Calculated properties

PBEsol on HSE06 geometries predicts that a substitutional Al impurity at the Ga site paired with a substitutional Zn impurity at the Ga site in beta-gallium(III) oxide [C2/m, #12] (charge +1, spin 1, on the Ga site with 4 O at a mean 1.84 Å and the Ga site with 6 O at a mean 2.00 Å, about C1 symmetry, nucleus: O with 2 Ga at 1.91 to 2.02 Å and 1 Zn at 2.00 Å, 3.13 Å from the atom with the most spin) has a ¹⁷O Fermi contact term of -19.3 MHz, an anisotropic part b of the ¹⁷O hyperfine interaction (A∥ = a_iso + 2b) of -40.2 MHz, an e²qQ/h for ¹⁷O of -4.97 MHz and an atomic spin population (Voronoi partitioning) of 0.520 electrons.

DFT (r2SCAN) predicts that nitrogen impurity on a germanium site at a pure-edge Lomer dislocation in germanium [Fd-3m, #227] (Burgers vector 1/2⟨110⟩, line along ⟨110⟩, glide plane (001), core structure: 5/7 ring, one defect per 16.1 Å of line) (remark: this method missed its lab check in Si; the clean dislocation would itself be charged; the crystal between the cell's cores is strongly sheared) has a segregation energy to the dislocation for charge state +1, sign chosen so that positive means attraction of 2.02 eV.

harmonic transition-state theory on rev-vdW-DF2 predicts that the reaction CH3NH2* → CH2NH2* + H* on Mo/Si-terminated tetragonal MoSi2(110) (remark: this method missed its lab check on barriers) has a log₁₀ of the forward rate constant kf (s⁻¹) at 200 °C of -1.8, a log₁₀ of the forward rate constant kf (s⁻¹) at 300 °C of 0.6, a log₁₀ of the forward rate constant kf (s⁻¹) at 400 °C of 2.3, a log10 of the reverse reaction rate per site in s⁻¹ at unit coverages and 300 °C of 4.0 and a log10 of the reactive sticking coefficient at 300 °C of -4.7.

r2SCAN+rVV10 predicts that the reaction Si-O + H2S → Si-SH + H-O of one molecule with one Si-O bond in amorphous SiO2 network averaging 1/6 OH group per Si atom (model stoichiometry Si36O75H6) (state: pre-reaction complex, site: one bond selected for low TS energy, length: 1.63 Å, attacked Si neighbours: 4 O, leaving O neighbours: 2 Si, bond angle at leaving O: 136°) (remark: the glass is a bond-switching model) has a Si···O separation of the attacked centre and the leaving atom of 1.63 angstrom, a d(Si–S) between the attacked atom and the S from the molecule of 4.28 angstrom, a distance between the S of the molecule and the transferred H of 1.34 angstrom and a distance between the leaving O and the transferred H of 2.71 angstrom.

hybrid DFT (HSE06) gives an interstitial Ag atom in α-aluminum oxide [R-3c, #167] (μ_tot(q = +3) = 2 μB, μ_tot(q = +2) = 1 μB) (remark: the same atoms are lower as another defect; such energies were too low in their lab check) a vertical transition energy for radiative electron capture, initial charge state +3 of 5.85 eV and a vertical absorption energy for exciting a valence band electron to the defect at charge +3 of 2.27 eV.

r2SCAN ΔSCF on r2SCAN+rVV10 geometries predicts that a C atom (in C5HF6O2; bonded to 3 F and C; one of 2 alike) of reacted hexafluoroacetylacetone (enol) (split into C5HF6O2 (on Y) and H (on O)) on Y2O3(111) (bixbyite, clean surface) (adsorption density 0.52 nm⁻²) (remark: not checked against measurements; other products may be lower; less sure, as electrons probably drifted into a level that the hole pulls down) has a C 1s BE shift relative to the free Hhfac molecule (C bonded to 3 F and C), 2-atom average of -0.96 eV and a final-state (screening) part of the C 1s shift (relative to C bonded to 3 F and C in gaseous Hhfac, a mean over 2 such atoms) of -1.24 eV.

rev-vdW-DF2 predicts that the reaction Ni(tmeda)Cl2* → Ni(CH3N(CH2)CH2CH2N(CH3)CH3)Cl2* + H* on Ni/Si-terminated NiSi(111) precovered with 3.9 I per nm² (1.54 nm² cell, tmeda: tetramethylethylenediamine) (remark: this method missed its lab check on clean surfaces' barriers; the barrier may be too high, as the path starts above the reactants' lowest state; the barrier may be too low, as DFT didn't follow the whole path) has an activation energy from the adsorbed reactant of 1.85 eV.

PBEsol ΔSCF on r2SCAN+rVV10 geometries predicts that a surface Ti atom (bonded to 5 O, and to O of the adsorbate; 0.9 Å below the adsorbate-free surface's top heavy atom; one of 2 alike) beside intact adsorbed Mo(CO)6 on clean anatase TiO2(101) surface (adsorption density 0.86 nm⁻²) (remark: its lab check passed, but had no case like this; less sure, as electrons probably drifted into a level that the hole pulls down; less sure for a transition metal in a compound) has a ΔEB(Ti 2p3/2) relative to the substrate line of -0.11 eV.

DD-PBE0 on HSE06 geometries gives a substitutional Hf impurity at the Al site paired with a N interstitial in aluminum nitride (charge +1, spin 1/2, about C1 symmetry, nucleus: Al with 4 N at 1.85 to 1.87 Å, 2.75 Å from the atom with the most spin) a ²⁷Al nuclear quadrupole coupling constant (NQCC) of 8.30 MHz and an atomic spin population (Voronoi partitioning) of 0.026 electrons.

r2SCAN on r2SCAN+rVV10 geometries predicts that the reaction Hf-O + HCl → Hf-Cl + H-O of one molecule with one Hf-O bond in glassy HfAl2O5 (for one 2.11 Å Hf–O linkage taken as typical, its attacked Hf having 7 bonds to O and its outgoing O having 2 to Al and 1 to Hf, at 100° and 101° to the linkage) (remark: the same calculation in r2SCAN+rVV10 missed its lab check on reaction energies; a learned potential made the glass; other bonds change too; the search is unsure in glasses with a metal; the molecule falls apart with no barrier; the attacked bond doesn't fully break) has a ΔrE relative to the infinitely separated molecule and glass, negative if exoergic of 2.19 eV.

r2SCAN+rVV10 gives a surface Ge atom (bonded to 3 Si, and to Ga of the adsorbate; 0.3 Å below the adsorbate-free surface's top heavy atom) beside reacted GaMe3 (split into C2H6Ga (on Ge) and CH3 (on Si)) on adsorbate-free (100) surface of Si0.5Ge0.5 with p(2×2)-ordered tilted dimers (adsorption density 0.82 nm⁻²) (remark: one random arrangement of the alloy; other products may be lower) a smallest bond length d(Ge–Si) of 2.41 angstrom, a longest Ge–Si bond of 2.46 angstrom and a distance from surface Ge to the bonded Ga atom of the adsorbate of 2.41 angstrom.

hybrid DFT (HSE06) gives a substitutional Cl impurity at the C site paired with an interstitial F atom in 4H-silicon carbide (4H polytype, charge +1, spin 1/2, on the hexagonal site of C, about C1 symmetry, nucleus: Cl with 4 Si at 2.06 to 2.55 Å and 1 F at 2.18 Å, part of the defect, 2.55 Å from the atom with the most spin) (remark: the isotropic part lacks core polarization; in a test radical the isotropic part was over 25% off the all-electron value) a smallest-magnitude principal value of the ³⁵Cl hyperfine tensor of 67.0 MHz, a ³⁵Cl A-tensor eigenvalue with the middle absolute value of 67.9 MHz and a ³⁵Cl A-tensor eigenvalue with the largest absolute value of 74.9 MHz.

PBE0-D3(BJ)/SMD//B3LYP-D4 predicts that the reaction H2O2 + Si(OH)3(OAs(OH)2) → Si(OH)3(OOH) + As(OH)3 in aqueous solution (1 mol dm⁻³ in pure water, undissociated forms, no explicit solvent) (remark: checked against only a few measurements) has a ΔG of reaction (25 °C) of 17.2 kJ mol⁻¹.

r2SCAN ΔSCF on HSE06 geometries predicts that an O atom (bonded to 1 Ga at 1.89 Å and 3 Zn at 1.91 to 2.08 Å; 2.9 Å from the defect's centre; 3.8 Å into the amorphous InGaZn4O7 from the interface) at an O vacancy (charge 0; 1.0 Å into the amorphous InGaZn4O7 from the interface) in a stack of amorphous InGaZn4O7 with an amorphous Al2O3 overlayer (remark: atoms' shifts narrowly missed their lab check; one small model of the interface; includes a wider rearrangement of the stack; atoms move off their sites) has an O 1s BE shift vs. the same atom without the defect of -0.04 eV.

rev-vdW-DF2 predicts that the sublimation Mg2(C9H20NSi)4(s) → Mg2(C9H20NSi)4(g) (C9H20NSi has SMILES C[Si](C)(C)[N-]C1CCCCC1) (molecular crystal, space group P-1, 1 formula unit per primitive cell) (remark: this method missed its lab check on differences between like compounds; this functional's sublimation energies depend on the pseudopotentials) has a magnitude of the static lattice energy (vibrations neglected) of 210.9 kJ mol⁻¹, a Δ_subH at 298 K of 210.3 kJ mol⁻¹, an energy required to separate the crystal into isolated molecules frozen at their crystal geometry of 221.7 kJ mol⁻¹ and an energy change on relaxing an isolated molecule from its crystal geometry of -10.8 kJ mol⁻¹.

DFT (r2SCAN) gives an O atom (bonded to 1 In, 1 Ga and 1 Zn; 3.06 Å from the defect) (the lower in coupling of 2 such) at an O vacancy holding one H (charge -1; as H on metal; the missing O was bonded to 2 In and 2 Zn; nearest metals Zn at 1.8 Å, Zn at 2.0 Å, In at 2.1 Å, In at 2.6 Å and Zn at 3.8 Å) in non-crystalline InGaZnO4 (remark: such values missed their lab check; a learned potential made the glass; it may ionize in a larger cell; metals trap two of the electrons, and in HSE06 such forms are almost never as stable as charge +1) a nuclear quadrupole coupling constant C_Q of ¹⁷O of 4.72 MHz and an asymmetry ηQ of the quadrupole coupling tensor of 0.30.

DFT (PBEsol) gives Pbcn-phase Hf0.5Zr0.5O2 with Al and Ta substituting 6.25% and 6.25% of the cations, respectively (epitaxially strained to the (001) plane of the polar phase at 0% biaxial strain, in its own lowest-energy orientation, single Hf14Zr14Al2Ta2O64 SQS) (remark: not checked against measurements) an energy difference from the polar Pca2_1 film, E − E_film(Pca2_1) of 71.5 meV per formula unit.

harmonic transition-state theory on optB88-vdW//rev-vdW-DF2 predicts that the cleavage of adsorbed SiH2I2 to adsorbed SiHI2 plus adsorbed H on Ru/Si-terminated CsCl-type RuSi(110) precovered to 3.1 PF3 per nm² (supercell area of 0.97 nm²) (remark: the same calculation in rev-vdW-DF2 missed its lab check on clean surfaces' barriers; it may split as it lands) has a log₁₀ of the forward rate constant kf (s⁻¹) at 200 °C of 12.6, a log₁₀ of the forward rate constant kf (s⁻¹) at 300 °C of 12.7 and a log₁₀ of the forward rate constant kf (s⁻¹) at 400 °C of 12.7.

r2SCAN with HSE06 band edges gives an interstitial Ta atom in ordered Ga0.875Al0.125As [F-43m, #216] (ordered alloy, under the most favorable growth conditions for the defect, Δμ_Ta = -0.51 eV relative to the elemental phase) (remark: a lower state may be missing; an unsure finite-size correction; not checked against measurements) a formation energy (charge +5, Fermi level at VBM) of 3.52 eV and a formation energy (charge +4, Fermi level at VBM) of 3.25 eV.

r2SCAN+rVV10 predicts that a free-standing (0001) film of 4 cation layers cut from hexagonal (P-3m1) La2O3 (indexed on a 3.9 × 3.9 × 6.1 Å cell, 2×2 cell, with 1 NH3 taken up on each face per 53 Å² cell) (remark: not checked against measurements; sensitive to the arrangement of H) has a vacuum-level difference ΔE_vac between the two sides (absolute value) of 0.00 eV and a change in ionization potential relative to the bare film (from the bulk VBM, averaged over both surfaces) of -1.10 eV.

LAK on r2SCAN geometries predicts that an O atom (neighbours Ga at 1.82 Å (which has 4 O), Ga at 1.82 Å (4 O), Zn at 2.39 Å (5 O); 2.96 Å from the defect) at interstitial H (charge -1; as H on metal; nearest metals Ga at 1.5 Å, Ga at 2.5 Å, Ga at 2.8 Å, Ga at 3.0 Å and Ga at 3.1 Å) in Ga-Zn-O in the amorphous phase (Ga:Zn at. ratio 2:1) (remark: such values missed their lab check; a learned potential made the glass; usually not the lowest form at this charge) has a nuclear quadrupole coupling constant C_Q of ¹⁷O of -5.88 MHz and an asymmetry ηQ of the quadrupole coupling tensor of 0.67.

DD-r2SCAN gives In on Si's site next to Se on Si's site in diamond cubic Si [Fd-3m] (net spin 0 μB at charge +1 and 1 μB at charge 0) (remark: from an extrapolated curve; such barriers missed their lab check, and real ones can be far lower) a classical electron capture barrier at charge +1 from the configuration coordinate diagram of 0.30 eV.

PBEsol on HSE06 geometries gives a substitutional Co impurity at the Zr site in m-zirconium dioxide (charge -2, spin 3/2, about C1 symmetry, nucleus: O with 2 Zr at 1.99 to 2.01 Å and 1 Co at 2.16 Å, 2.16 Å from the atom with the most spin) a ¹⁷O Fermi contact term of -11.2 MHz, an anisotropic part b of the ¹⁷O hyperfine interaction (A∥ = a_iso + 2b) of -3.52 MHz, an e²qQ/h for ¹⁷O of -0.70 MHz and an atomic spin population (Voronoi partitioning) of 0.064 electrons.

G0W0@ωB97X-D3(BJ)//ωB97X-D3(BJ) predicts that gaseous Se(NEtMe)(OH) (name: (ethylmethylamido)(hydroxo)selenium) (remark: not checked against measurements) has a negative of the energy of occupied level 15 relative to vacuum, counted from the highest, degenerate levels grouped of 21.4 eV, a negative of the energy of occupied level 16 relative to vacuum, counted from the highest, degenerate levels grouped of 22.8 eV, a negative of the energy of occupied level 17 relative to vacuum, counted from the highest, degenerate levels grouped of 24.2 eV, a negative of the energy of occupied level 18 relative to vacuum, counted from the highest, degenerate levels grouped of 28.4 eV and a negative of the energy of occupied level 19 relative to vacuum, counted from the highest, degenerate levels grouped of 30.9 eV.